{"compound": "monoclinic HfO₂", "system": "zirconium-tantalum pair (Zr_Hf–Ta_Hf), charge 0, spin 1/2, about C1 symmetry, nucleus: Hf with 7 O at 2.04 to 2.26 Å, 3.29 Å from the atom with the most spin", "method": "HSE", "remark": "hardly checked against measurements for such a metal; the isotropic part lacks core polarization", "¹⁷⁷Hf HFC principal value Aii (lowest in magnitude) [MHz]": 6.86, "¹⁷⁷Hf HFC principal value Aii (second largest in magnitude) [MHz]": 7.18, "¹⁷⁷Hf A-tensor eigenvalue of largest magnitude [MHz]": 7.82}